Calculated properties

Task: estimate the DFT-r2SCAN result for Y2MnSeS3 in R-3m (remark: doubtful: it includes the strain energy of another functional's geometry).
Answer: alloy formation enthalpy from the Fd-3m parent compounds Y2MnS4 and Y2MnSe4 4.411 meV atom⁻¹